r²SCAN gives Al/Fe site exchange in Fe3AlC in R-3m (charge: 0) a close anti-site pair energy of 1.61 eV.
r²SCAN+rVV10 gives I and O on each other's sites in HIO3 in P212121 (charge: 0) (remark: ends as another defect, in which an exchanged atom lies far from the site that it was given) a close anti-site pair energy of 4.55 eV.
r²SCAN predicts that Al/Ga site exchange in ordered Ga0.125Al0.875N in Cm (charge: 0) has a close anti-site pair energy of -0.03 eV.
r²SCAN+U predicts that Cr/Ni site exchange in nickel chromite (NiCr2O4) in Ima2 (charge: 0) has a close anti-site pair energy of 1.42 eV.